Simulation summary

Calculations on gaseous Se(NCO)2⁺ (doublet, cation of: bis(isocyanato)selenium) with ωB97X-D3(BJ) yield a length of the shortest bond between central Se and ligand N of 1.738 Å, a longest centre–ligand distance r_max(Se–N) of 1.760 Å and a N-Se-N bond angle of 101 °.